ωB97M-V without VV10//ωB97X-D3(BJ) predicts that gaseous MoHF2 (name: difluorohydridomolybdenum) (remark: not checked against measurements) has an α_iso (static, electronic) of 6.11 Å3.

r2SCAN-D4//ωB97X-D3(BJ) gives the gas-phase dissociative ionization e⁻ + HiPr-fmd → (CH3)2CHNCHNH⁺ (rearranged) + iPr + 2 e⁻ (parent molecule: N,N'-diisopropylformamidine) a thermochemical reaction threshold ΔE(0 K) of 9.01 eV.

PW6B95-D3(BJ)//ωB97X-D3(BJ) predicts that the gas-phase reaction MoOCl4 + HOSiH2OSiH2OH → MoO(OSiH2OSiH2OH)Cl3 + HCl (path: proton relay through the neighboring OH; second reactant: a molecular model of a pair of neighbouring silanols; surface modeled: silica) (remark: not checked against measurements; the direct proton transfer may be lower) has a ΔH‡ (298 K, singlet path, vs. separated reactants) of 2.0 kJ/mol.

r2SCAN+rVV10//rev-vdW-DF2 predicts that Al(dmap)I2 adsorbed on Al/Ni-terminated NiAl(110) (dmap: 1-dimethylamino-2-propoxide) (remark: the same calculation in rev-vdW-DF2 missed its lab check on binding energies; a bond is so stretched that an adsorbate may be little more than its pieces; some starts fell apart, so it may be short-lived) has a G_ads (harmonic), 10 Pa, 200 °C of -0.49 eV, a G_ads (harmonic), 10 Pa, 300 °C of -0.19 eV and a G_ads (harmonic), 10 Pa, 400 °C of 0.11 eV.